First-principles data

## amorphous SiO2 with 4.1 OH/nm², trihydrido(trimethylamine)aluminium adsorbed on a full inhibitor layer of (dimethylamino)trimethylsilane (bound by SiMe3(NMe2) + H* → SiC3H9* + C2H7N; 2.8 per nm²), less one molecule per cell,, 1.45 nm² cell, gas at 10 Pa
transition-state theory on ωB97M-V//r2SCAN+rVV10 results
remark: not checked against measurements; one patch of a glass that a learned potential made; the slab has a lower form; with estimated vibrations
log10 of the equilibrium fractional coverage by the intact molecule, ignoring reactions (250 °C): -6.6

## bare Cu(100), reaction Ru(EtCp)2 → C14H17Ru* + H* (by C-H scission; Ru(EtCp)2 = bis(ethylcyclopentadienyl)ruthenium), 1.01 nm² cell
optB88-vdW//r2SCAN+rVV10 results
remark: not checked against measurements
reaction energy (from the separated reactants to the adsorbed products): -0.71 eV

## bare W(110) slab, reaction C5H14NSi* → CH2* + C4H12NSi* at a full inhibitor layer of (dimethylamino)trimethylsilane (bound by SiMe3(NMe2) → SiC5H14N* + ½ H2; 2.0 per nm²), 1.48 nm² cell
transition-state theory on rev-vdW-DF2//r2SCAN+rVV10 results
remark: r2SCAN+rVV10 missed its lab check on layers' densities and losses; faster ways of decomposing weren't searched; the product can fall back, so it assumes a further step that takes 1 s; the products may lie far above their lowest places; with estimated vibrations
log10 of the net rate per site in s⁻¹, ignoring competing reactions (150 °C): 2.3
log10 of the net rate per site in s⁻¹, ignoring competing reactions (250 °C): 1.7
log10 of the net rate per site in s⁻¹, ignoring competing reactions (350 °C): 1.3
log10 of the net rate per site in s⁻¹, ignoring competing reactions (450 °C): 0.9

## TiN(100) (clean surface), H2 adsorbed on a full inhibitor layer of octylphosphonic acid (bound by OctPO3H2 → PC8H18O3* + ½ H2; 5.0 per nm²), 1.78 nm² cell
RPBE//r2SCAN+rVV10 results
remark: r2SCAN+rVV10 missed its lab check on layers' densities and losses
molecular adsorption energy (negative if bound): 0.43 eV

## amorphous HfO2 with 6.7 OH/nm², trimethylgallium adsorbed on a full inhibitor layer of butanethiol (bound by BuSH + OH* → C4H9S* + H2O; 3.3 per nm²), less one molecule per cell,, 1.19 nm² cell
r2SCAN+rVV10 results
remark: not checked against measurements; one patch of a glass that a learned potential made
molecular adsorption energy (negative if bound): -0.99 eV

## bare Mo(110) slab, reaction Ru(acac)2(CO)2 → C12H13O6Ru* + H* (by C-H scission; Ru(acac)2(CO)2 = bis(acetylacetonato)dicarbonylruthenium), 1.54 nm² cell
optB88-vdW//r2SCAN+rVV10 results
remark: r2SCAN+rVV10 missed its lab check on barriers; a lower path may exist; the adsorbed molecule has a nearly broken bond
activation barrier (from the adsorbed state): 0.55 eV

## bare Ru(0001) slab, HfCl4 adsorbed on a full inhibitor layer of butyltrihydroxysilane (bound by Si(nBu)(OH)3 → SiC4H11O3* + ½ H2; 5.1 per nm²), less one molecule per cell,, 1.57 nm² cell, gas at 10 Pa
transition-state theory on optB88-vdW//r2SCAN+rVV10 results
remark: not checked against measurements; it binds more strongly between the inhibitors; the reference layer relaxed to a lower form; with estimated vibrations
log10 of the equilibrium fractional coverage by the intact molecule, ignoring reactions (250 °C): -7.9

## Si(100)(2×1) saturated with one NH2/H pair per dimer (all NH2 on one side of the row), reaction N-H* + HfCl4 → N-HfCl3* + HCl, 1.18 nm² cell, gas at 10 Pa
transition-state theory on optB88-vdW//r2SCAN+rVV10 results
remark: r2SCAN+rVV10 missed its lab check on sticking probabilities; with estimated vibrations
log10 of the rate constant of the reaction from the adsorbed state in s⁻¹ (250 °C): 3.6

## native oxide of molybdenum, modeled as amorphous MoO3 with 4.1 OH per nm², MoO2Cl2 adsorbed on a full inhibitor layer of acetic acid (bound by AcOH + OH* → C2H3O2* + H2O; 4.1 per nm²), less one molecule per cell,, 1.46 nm² cell
rev-vdW-DF2//r2SCAN+rVV10 results
remark: not checked against measurements; a structure isn't fully relaxed; one patch of a glass that a learned potential made; the reference layer relaxed to a lower form
molecular adsorption energy (negative if bound): -0.50 eV

## β-Si3N4(0001) with 6.0 OH and 6.0 NH per nm², carrying the product of O-H* + RuCpEt(CO)2 → O-Ru(C5H5)(CO)2* + C2H6, reaction Ru(C5H5)(CO)2* + H2 → RuH(C5H5)(CO)2* + H* (with that H on an atom that held the fragment), 1.50 nm² cell, gas at 10 Pa
transition-state theory on rev-vdW-DF2//r2SCAN+rVV10 results
remark: not checked against measurements; the slab has a lower form
Arrhenius activation energy of the reaction from the adsorbed state (250 °C): 1.42 eV
log10 of the rate constant of the reaction from the adsorbed state in s⁻¹ (250 °C): -2.2
log10 of the reaction probability per collision (250 °C): -15.2